Compound; Space group; System; Method; Remark; Result
α-Al2O3; R-3c; Hf on Al's site next to Zn on Al's site, charge +1, spin 1/2, about C1 symmetry, nucleus: Hf with 6 O at 1.99 to 2.09 Å, part of the defect, 3.98 Å from the atom with the most spin; DD-PBE0 on HSE06 geometries; HSE06, which gave the structure, may spread the hole too far; Voronoi spin population of the atom -0.002 electrons
baddeleyite-type HfO2; -; Sc_{Hf}–Zr_{Hf} pair, charge +1, spin 1, about C1 symmetry, nucleus: Hf with 7 O at 2.04 to 2.24 Å, 2.16 Å from the atom with the most spin; DD-PBE0 on HSE06 geometries; -; Voronoi spin population of the atom -0.011 electrons
α-Ge; -; Al_{Ge}–N_{Ge} pair, at the measured lattice, charge -1, spin 1/2, about Cs symmetry, nucleus: Ge with 4 Ge at 2.45 Å, 4.05 Å from the atom with the most spin, mean of 2 alike; DD-PBE0 on HSE06 geometries; this charge is never the stable one; Voronoi spin population of the atom 0.035 electrons
zinc-blende SiGe; F-43m; Sn on Ge's site next to a vacancy of Si, an ordered alloy, charge -1, spin 1/2, about Cs symmetry, nucleus: Si with 4 Ge at 2.40 to 2.46 Å, 4.54 Å from the atom with the most spin; DD-PBE0 on HSE06 geometries; sensitive to the k-mesh; Voronoi spin population of the atom -0.005 electrons
zircon-type HfSiO4; -; F_{O}–Y_{Hf} pair, charge +1, spin 1/2, about Cs symmetry, nucleus: Si with 4 O at 1.60 to 1.69 Å, 1.69 Å from the atom with the most spin; DD-PBE0 on HSE06 geometries; -; Voronoi spin population of the atom -0.015 electrons
diamond cubic Si; Fd-3m; Au on Si's site next to S on Si's site, charge 0, spin 1/2, about Cs symmetry, nucleus: Si with 4 Si at 2.32 to 2.36 Å, 3.83 Å from the atom with the most spin, mean of 2 alike; r²SCAN on HSE06 geometries; -; Voronoi spin population of the atom 0.019 electrons
3C-GaP; -; Ga_{P} defect, charge +1, spin 3/2, about Td symmetry, nucleus: Ga with 4 P at 2.35 to 2.37 Å, 5.97 Å from the atom with the most spin, mean of 12 alike; HSE06 hybrid DFT; the ground state is unsure; "Voronoi spin population of the atom 0.017 electrons; s-projected spin magnetization within the atom's PAW sphere 0.003 electrons; PAW-sphere p spin population of the atom 0.012 electrons; d-projected spin magnetization within the atom's PAW sphere 0.004 electrons"
tetragonal SrTiO3; I4/mcm; Tc_{Ti} defect, charge +1, spin 1, about C1 symmetry, nucleus: Tc with 6 O at 1.89 to 2.01 Å, part of the defect and with the most spin; DD-PBE0 on HSE06 geometries; some of the distortion may be the host's own; Voronoi spin population of the atom 1.409 electrons
rutile SnO2; P42/mnm; Zn_{Sn} defect, charge +2, spin 2, about C2v symmetry, nucleus: Sn with 6 O at 2.01 to 2.16 Å, 2.16 Å from the atom with the most spin, mean of 2 alike; HSE06 hybrid DFT; a lower, rearranged state exists; "Voronoi spin population of the atom -0.006 electrons; s-projected spin magnetization within the atom's PAW sphere -0.004 electrons; PAW-sphere p spin population of the atom -0.007 electrons; d-projected spin magnetization within the atom's PAW sphere -0.002 electrons; f-electron spin density integrated over the atomic PAW sphere 0.001 electrons"
wurtzite GaN; P63mc; Zn on Ga's site next to Zn on Ga's site, charge -1, spin 1/2, about Cs symmetry, nucleus: N with 3 Ga at 1.92 to 1.93 Å and 1 Zn at 2.02 Å, 3.21 Å from the atom with the most spin, mean of 2 alike; r²SCAN on HSE06 geometries; -; Voronoi spin population of the atom 0.106 electrons
ordered Hf0.5Zr0.5O2; Pc; Ga_{Hf}–W_{Hf} pair, polar orthorhombic phase, Hf and Zr in alternate (001) planes, charge 0, spin 1/2, about C1 symmetry, nucleus: Zr with 7 O at 2.06 to 2.27 Å, 3.39 Å from the atom with the most spin; r²SCAN on HSE06 geometries; -; Voronoi spin population of the atom 0.009 electrons
β-Si3N4; -; Ir_{i} defect, charge -2, spin 1/2, about C3h symmetry, nucleus: Si with 4 N at 1.78 to 1.86 Å and 1 Ir at 2.45 Å, 2.45 Å from the atom with the most spin, mean of 3 alike; DD-PBE0 on HSE06 geometries; this charge is never the stable one; Voronoi spin population of the atom 0.043 electrons